Simulation summary

formula  symmetry  case  theory  remark  result
LiLuNiGe  F-43m  -  HISS  -  electron effective mass 0.39 m_0
CoNi₇  No. 166  -  AM05  -  total magnetic moment per atom 0.7 μB per atom
Cs2MnF5  P4/mmm  -  PBEsol+DMFT  not the ground state  max. long-lived d moment (PM state) 3.918 μ_B; maximum instantaneous local moment of a d shell 3.969 μ_B
PtZrTiS₆  No. 156  external pressure of 3 GPa  r2SCAN+D3(BJ)  -  unit-cell edge length a 3.511 angstrom; c lattice constant 15.93 angstrom; theoretical density 5.141 g cm⁻³; average nearest-neighbor distance ⟨d_NN⟩ 2.443 angstrom; shortest center-to-vertex distance in the Ti coordination polyhedron 2.433 angstrom; longest Ti bond length in the first coordination shell 2.437 angstrom
Co3RhNi2  P3m1  -  MACE-MPA-0 (machine-learned potential)  -  lowest ω_opt(Γ) (< 0 if imaginary) 71.86 1/cm
Ti4CoAg  P4/mmm  -  PBEsol  -  unit-cell edge length a 2.930 angstrom; c lattice constant 10.62 angstrom; theoretical density 6.526 g cm⁻³; average nearest-neighbor distance ⟨d_NN⟩ 2.675 angstrom
C₉H₃Cl₂NO₂S  No. 15  external pressure of 1.5 GPa  rVV10  doubtful  hole effective mass m_h* harmonically averaged over directions 4.329 m_0
Ge₄Si₅C₃  No. 6  external pressure of 4 GPa  r2SCAN  -  longest C bond length in the first coordination shell 2.089 angstrom; volume change -3.530 %
TiTe₅  No. 65  -  PBEsol+SOC  doubtful  density of states within about 0.2 eV of the Fermi energy 0.715 states/eV per atom
SrAs₂O₆  No. 162  external pressure of 7.5 GPa  r2SCAN  -  volume per atom 12 Å^3/atom
PuSe₂  No. 129  (001) plane strained biaxially by +0.5%  optB86b-vdW  -  density of states within about 0.2 eV of the Fermi energy 1.978 states/eV per atom; spin polarisation near the Fermi level 92.24 %; largest local magnetic moment (spin contribution) 5.015 μ_B
Ni3GeSe4  Fmm2  -  PBEsol  -  density of states within about 0.4 eV of the Fermi energy 0.742 states/eV per atom
Zn₃Hg₃Se₄Te₂  No. 156  -  r2SCAN  doubtful: the gap is so narrow that the bands may be crossed or inverted  theoretical E_gap 0.1 eV
AlB₂  No. 191  -  LDA (VWN)  -  density of states within about 0.2 eV of the Fermi energy 0.124 states/eV per atom
MoTiSn2Se8  C2/m  -  PET-OMat-S (machine-learned potential)  -  ΔE_f -0.5 eV atom⁻¹
Ga₂Hf₃  No. 127  with the lattice vectors of Hf₃Si₂  MS-B86bl  -  density of states within about 0.2 eV of the Fermi energy 1.007 states/eV per atom
Pt₂SnTiS₈  No. 12  uniaxially strained by +1.6% along [001]  GFN1-xTB (tight binding)  doubtful  electron effective mass 1.75 m_0
MnGe₄Se₅  No. 71  -  HSE06  -  largest local magnetic moment (spin contribution) 4.514 μ_B
ordered In₀.₅Al₀.₅P₀.₅Sb₀.₅  No. 11  (001) plane strained biaxially by -1%  r2SCAN  -  volume per atom 23 Å^3/atom
MnZn₄Se₄Te  No. 82  with the lattice vectors of Cd₄MnSe₄Te  r2SCANh  -  largest local magnetic moment (spin contribution) 4.564 μ_B
Li₈Pd  No. 139  -  PET-OMat-S (machine-learned potential)  -  ΔE_f -0.1 eV atom⁻¹
Ga₃BPAs₂Sb  No. 1  -  r2SCAN  -  hole effective mass m_h* harmonically averaged over directions 0.150 m_0
HgCu₂SiSe₄  No. 31  -  WC  doubtful: it includes the strain energy of another functional's geometry  ΔE_f -0.3 eV atom⁻¹
MnAg₂SeO₆  No. 146  parallel spins  MVS  -  largest local magnetic moment (spin contribution) 3.074 μ_B